Crystal  Space group  Functional  Result
Ba2 K1 O5 V1  I4/mcm  r²SCAN+rVV10  mass per unit volume 4.76 g/cm^3; cohesive energy (E_coh) 5.57 eV/atom
Ba1 Bi1 Pt1  P6̄m2  r²SCAN+rVV10  mass per unit volume 9.75 g/cm^3; cohesive energy (E_coh) 4.50 eV/atom; D(EF) 0.65 per eV per atom